{"compound": "VAsO4", "space_group": "P21/c", "method": "DFT-r2SCAN", "square root of the a-axis mean-square displacement of O at 298 K [Å]": 0.087, "b-axis RMS displacement of O at 298 K [Å]": 0.106, "r.m.s. amplitude of thermal vibration of O along the c-axis at T = 298 K [Å]": 0.100}
{"compound": "copper chromium titanium sulfide (Cu2Cr3TiS8)", "space_group": "R-3m", "method": "DFT-r2SCAN", "r.m.s. amplitude of thermal vibration of S along the c-axis at T = 298 K [Å]": 0.081, "rms thermal displacement of S atoms normal to the c axis at 298 K [Å]": 0.082}
{"compound": "strontium calcium rhodium oxide (Sr3CaRhO6)", "space_group": "R-3c", "method": "DFT-r2SCAN", "r.m.s. amplitude of thermal vibration of O along the c-axis at T = 298 K [Å]": 0.077, "rms thermal displacement of O atoms normal to the c axis at 298 K [Å]": 0.085}
{"compound": "sodium iron oxide (Na3FeO3)", "space_group": "P21/c", "method": "r2SCAN+U", "square root of the a-axis mean-square displacement of O at 298 K [Å]": 0.101, "b-axis RMS displacement of O at 298 K [Å]": 0.105, "r.m.s. amplitude of thermal vibration of O along the c-axis at T = 298 K [Å]": 0.098}
{"compound": "BaSi7N10", "space_group": "Pc", "method": "DFT-r2SCAN", "square root of the a-axis mean-square displacement of N at 298 K [Å]": 0.068, "b-axis RMS displacement of N at 298 K [Å]": 0.068, "r.m.s. amplitude of thermal vibration of N along the c-axis at T = 298 K [Å]": 0.066}
{"compound": "InB4O7", "space_group": "Pmn21", "method": "DFT-r2SCAN", "square root of the a-axis mean-square displacement of O at 298 K [Å]": 0.063, "b-axis RMS displacement of O at 298 K [Å]": 0.068, "r.m.s. amplitude of thermal vibration of O along the c-axis at T = 298 K [Å]": 0.064}
{"compound": "cesium samarium manganese selenide (CsSmMnSe3)", "space_group": "Cmcm", "method": "r2SCAN+rVV10", "square root of the a-axis mean-square displacement of Cs at 298 K [Å]": 0.138, "b-axis RMS displacement of Cs at 298 K [Å]": 0.131, "r.m.s. amplitude of thermal vibration of Cs along the c-axis at T = 298 K [Å]": 0.195, "square root of the a-axis mean-square displacement of Sm at 298 K [Å]": 0.092, "b-axis RMS displacement of Sm at 298 K [Å]": 0.133, "r.m.s. amplitude of thermal vibration of Sm along the c-axis at T = 298 K [Å]": 0.089}
{"compound": "lithium barium rhenium nitride (LiBa2ReN4)", "space_group": "P21/m", "method": "DFT-r2SCAN", "square root of the a-axis mean-square displacement of Li at 298 K [Å]": 0.122, "b-axis RMS displacement of Li at 298 K [Å]": 0.094, "r.m.s. amplitude of thermal vibration of Li along the c-axis at T = 298 K [Å]": 0.147, "square root of the a-axis mean-square displacement of Ba at 298 K [Å]": 0.090, "b-axis RMS displacement of Ba at 298 K [Å]": 0.098, "r.m.s. amplitude of thermal vibration of Ba along the c-axis at T = 298 K [Å]": 0.088}